compound & space group & case & theory & result \\
\hline
Sr4CrFeO6 & C2/m & [001] axis strained by +1.6%, remaining dimensions unchanged & DFT-LDA & largest spin moment on one atom 3.342 μB \\
B5PAs3Sb & R3m & - & TASK & electron effective mass 0.30 m_e \\